## SrCoSb2S5 (P21/c)
r²SCAN results
theoretical density: 4.10 g cm⁻³
formation energy ΔE_cp relative to the most competing phases: 50 meV per atom
atomization energy per atom: 3.74 eV/atom